An In atom (bonded to 5 O; to 6 O without the defect; 3.15 Å from the defect) at interstitial H (charge -1; as H on metal; nearest metals Zn at 1.7 Å, In at 1.8 Å, Zn at 2.9 Å, In at 3.2 Å and Ga at 3.3 Å) in InGaZnO4 in a low-density amorphous state at 4.75 g/cm³ was studied in HSE06 on r2SCAN geometries (remark: such values missed their lab check, which had only other elements; a learned potential made the glass; usually not the lowest form at this charge), where its quadrupole coupling constant C_Q of ¹¹⁵In equals -280 MHz.